DFT results

RPBE//r2SCAN+rVV10 gives the reaction InCH3(g) + H* → InH(CH3)* (insertion in a surface bond) at a surface P atom on H-capped In0.5Ga0.5P(001)-2×2 (one hydrogen bonded to each dimer, in-plane cell area 1.28 nm²) (remark: not checked against measurements; one random arrangement of the alloy) an adsorption energy before reaction (negative if bound) of -0.16 eV and a reaction energy (from the separated reactants to the product) of -0.49 eV.

RPBE//r2SCAN+rVV10 predicts that the reaction O-H* + Si(nPr)(OMe)3 → O-Si(nPr)(OMe)2* + MeOH (first ligand exchange) on monoclinic HfO2(-111) with hydroxyl coverages of 2.3 OH/nm² (terminal) and 2.3 OH/nm² (bridging) (lateral cell area of 1.31 nm²) (remark: not checked against measurements) has an adsorption energy before reaction (negative if bound) of 0.53 eV, a reaction energy (from the separated reactants to the separated products) of 0.30 eV, a reaction energy (from the separated reactants to the separated products, at the best site found) of -0.25 eV, a reaction energy (from the separated reactants to the adsorbed products, before desorption) of -0.02 eV and a desorption energy of the gaseous product of 0.33 eV.

r2SCAN+rVV10 gives the reaction O-H* + Zr(NMe2)4 → O-Zr(NMe2)3* + HNMe2 (first ligand exchange) on hydroxylated monoclinic ZrO2(-111), with 4.5 bridging OH per nm² (1.33 nm² cell) (remark: not checked against measurements) an adsorption energy before reaction (negative if bound) of -3.07 eV, a reaction energy (from the separated reactants to the separated products) of -2.62 eV, a reaction energy (from the separated reactants to the separated products, at the best site found) of -3.22 eV, a reaction energy (from the separated reactants to the adsorbed products, before desorption) of -3.35 eV and a desorption energy of the gaseous product of 0.73 eV.

HSE06-D3(BJ)//r2SCAN+rVV10 with a ωB97M-V cluster correction gives the etch step (*Ge)(*GeH)(*Si)Si(OH) + HF(g) → (*Ge)(*GeH)(*Si)SiF + H2O(g) (HF replacing OH) on (OH + H)/Si0.5Ge0.5(100) (one Si–OH and one Ge–H per dimer, alternate sides of the row) (attack on the 1.66 Å bond of Si, initial distances to O, Si, Ge and Ge of 1.66, 2.36, 2.40 and 2.47 Å respectively, 1.22 nm² slab cell) (remark: not checked against measurements; one random arrangement of the alloy) an adsorption energy before reaction (negative if bound) of -0.62 eV, a reaction energy (from the separated reactants to the separated products) of -0.39 eV, a reaction energy (from the separated reactants to the adsorbed products, before desorption) of -0.70 eV and a desorption energy of the gaseous product of 0.31 eV.